Computed values

| Formula | Symmetry | Method | Transverse speed of sound in a polycrystal [km/s] | Elastic Debye temperature [K] |
|---|---|---|---|---|
| Cu12Al3Sn | P-6m2 | PET-OMat-S (machine-learned potential) | 2.439 | 347.2 |
| MoPd$_{3}$Se$_{8}$ | R$\bar{3}$, rhombohedral | SevenNet-l3i5 (machine-learned potential) | 1.468 | 181.7 |
| CdMgZnO$_{3}$ | Cmc2$_{1}$, orthorhombic | MACE-MPA-0 (machine-learned potential) | 2.454 | 344.8 |
| Ru$_{3}$Pt$_{3}$Ag$_{4}$Cu$_{4}$ | P$\bar{1}$, triclinic | SevenNet-l3i5 (machine-learned potential) | 1.781 | 242.3 |